First-principles data

## Li₂O (Fm3̄m), (110) facet, 4.9 Å film
rigid-ion Morse (force field) results
specific surface energy: 0.94 J/m2

## ordered In₀.₇₅Ga₀.₂₅Sb (P4̄3m)
LDA results
bulk modulus: 49 GPa

## InAl4Sb5 (Imm2), (100) surface, 8.9 Å film
PET-OMat-S (machine-learned potential) results
specific surface energy: 0.49 J/m2

## CoPt (R3̄m), (112̄0) facet, 9.3 Å film
LDA results
avg. NN distance rNN: 2.492 angstrom
height difference between the highest and lowest nuclei in the film: 7.838 angstrom
shortest interatomic distance: 2.373 angstrom

## LiSbSe2 (R-3m), neutral Se vacancy, 28-atom cell, from the pure elements
PBEsol results
formation enthalpy: 1.78 eV

## Si (I41/amd), Ga substituting for Si, under +1% of biaxial strain in the (001) plane, 1 in 54
PBEsol results
lattice parameter along the a axis: 3.881 angstrom
lattice parameter c: 5.387 angstrom
⟨d⟩ from the doped site to its 4 NNs: 2.381 angstrom
relative change in volume per atom: -0.062 %

## ZrSnTe₄ (P3̄m1), point defect Sb(Sn), 1 in 4
PBEsol results
near-Fermi-level density of states (DOS, window half-width ≈ 0.4 eV): 0.471 states/eV per atom

## Sn9Si7 (Cmm2)
PET-OMAD-S (machine-learned potential) results
shear modulus (VRH average): 22.94 GPa
Hill-averaged Young's modulus: 60.45 GPa
ν_VRH: 0.318
hardness (Vickers, empirical estimate): 3.464 GPa